Simulation summary

| formula | space group | system | theory | result | experiment |
|---|---|---|---|---|---|
| C1 F2 Y2 | P3̄m1 | - | r²SCAN | shear modulus (Hill average) 75.52 GPa; Young's modulus (Hill average) 188.7 GPa; elastic constant C11 229.8 GPa; elastic constant C12 77.77 GPa; elastic constant C13 82.86 GPa | - |
| Co2 Ge2 Nb1 | P4/mbm | - | GGA-PBEsol | shear modulus (Hill average) 85.81 GPa; Young's modulus (Hill average) 226.0 GPa; elastic constant C11 356.4 GPa; elastic constant C12 172.4 GPa; elastic constant C13 99.34 GPa; elastic constant C33 397.1 GPa | - |
| GaAl4BP6 | P3m1 | on the lattice of GaAl4BAs6 | PET-OMAD-S (machine-learned potential) | shear modulus (Hill average) 40.88 GPa; Young's modulus (Hill average) 96.51 GPa; elastic constant C11 101.9 GPa; elastic constant C12 27.72 GPa; elastic constant C13 16.02 GPa; elastic constant C33 130.4 GPa | - |
| YRh3B2 | P6/mmm | - | SevenNet-0 (machine-learned potential) | shear modulus (Hill average) 68.41 GPa; Young's modulus (Hill average) 184.7 GPa; elastic constant C11 299.7 GPa; elastic constant C12 163.3 GPa; elastic constant C13 166.2 GPa; elastic constant C33 261.5 GPa | - |
| Li3 Mg1 | Fm3̄m | using the Li₃Tl cell parameters | PET-OMat-S (machine-learned potential) | shear modulus (Hill average) 7.19 GPa; Young's modulus (Hill average) 19.55 GPa; elastic constant C11 26.73 GPa; elastic constant C12 21.49 GPa; elastic constant C44 13.72 GPa; Poisson's ratio (Hill average) 0.360 | - |
| Cu3 Ni5 | R3̄m | - | EAM (force field) | shear modulus (Hill average) 79.01 GPa; Young's modulus (Hill average) 203.6 GPa; elastic constant C11 289.9 GPa; elastic constant C12 107.7 GPa; elastic constant C13 84.89 GPa; elastic constant C33 307.8 GPa | - |
| Be4 Cd1 Se2 Te3 | R3m | - | PET-OMat-S (machine-learned potential) | shear modulus (Hill average) 32.07 GPa; Young's modulus (Hill average) 80.44 GPa; elastic constant C11 98.10 GPa; elastic constant C12 30.80 GPa; elastic constant C13 27.58 GPa; elastic constant C33 124.3 GPa | - |
| Hf4 Mn5 W1 | P4/mmm | - | PET-OMat-S (machine-learned potential) | shear modulus (Hill average) 67.23 GPa; Young's modulus (Hill average) 176.9 GPa; elastic constant C11 302.5 GPa; elastic constant C12 102.0 GPa; elastic constant C13 91.21 GPa; elastic constant C33 269.9 GPa | - |
| Hf3 Ti2 W1 | P4/mmm | - | MACE-MPA-0 (machine-learned potential) | shear modulus (Hill average) 24.98 GPa; Young's modulus (Hill average) 69.23 GPa; elastic constant C11 113.5 GPa; elastic constant C12 93.30 GPa; elastic constant C13 89.18 GPa; elastic constant C33 145.0 GPa | - |
| Ag3 Au1 | Pmm2 | - | AM05 | shear modulus (Hill average) 36.32 GPa; Young's modulus (Hill average) 99.27 GPa; Poisson's ratio (Hill average) 0.366; longitudinal speed of sound in a polycrystal 3.677 km/s; transverse speed of sound in a polycrystal 1.688 km/s; elastic Debye temperature 220.4 K | - |
| Co5Ru2 | C2/m | - | SevenNet-0 (machine-learned potential) | shear modulus (Hill average) 44.27 GPa; Young's modulus (Hill average) 124.4 GPa; Poisson's ratio (Hill average) 0.405; longitudinal speed of sound in a polycrystal 5.213 km/s; transverse speed of sound in a polycrystal 2.086 km/s; elastic Debye temperature 310.9 K | - |
| BeHg3S4 | P-43m | - | PET-MAD-S 1.6 (machine-learned potential) | shear modulus (Hill average) 23.24 GPa; Young's modulus (Hill average) 62.19 GPa; elastic constant C11 83.34 GPa; elastic constant C12 54.42 GPa; elastic constant C44 31.93 GPa; Poisson's ratio (Hill average) 0.338 | - |
| GaBP2 | P-4m2 | on the lattice of GaBAs2 | GGA-PBEsol | shear modulus (Hill average) 67.21 GPa; Young's modulus (Hill average) 147.3 GPa; elastic constant C11 150.5 GPa; elastic constant C12 4.65 GPa; elastic constant C13 21.18 GPa | - |
| rock-salt RaO | - | - | r²SCAN | shear modulus (Hill average) 32.52 GPa; Young's modulus (Hill average) 84.21 GPa; elastic constant C11 117.9 GPa; elastic constant C12 43.69 GPa; elastic constant C44 29.78 GPa | - |
| Ti | Fm-3m | - | EAM (force field) | shear modulus (Hill average) 34.02 GPa; Young's modulus (Hill average) 91.52 GPa; elastic constant C11 119.9 GPa; elastic constant C12 87.81 GPa; elastic constant C44 55.98 GPa; Poisson's ratio (Hill average) 0.345 | Ti (P63/mmc): shear modulus = 43.8 GPa (293 K, isotropic aggregate), Young's modulus = 115.7 GPa (isotropic); Ti (alpha, hcp, P63/mmc): Poisson's ratio = 0.33 (commercially pure) |
| Cd1 Se4 Te2 Zn5 | P31m | - | SevenNet-l3i5 (machine-learned potential) | shear modulus (Hill average) 18.25 GPa; Young's modulus (Hill average) 48.78 GPa; elastic constant C11 74.18 GPa; elastic constant C12 40.56 GPa; elastic constant C13 31.31 GPa; elastic constant C33 94.26 GPa | - |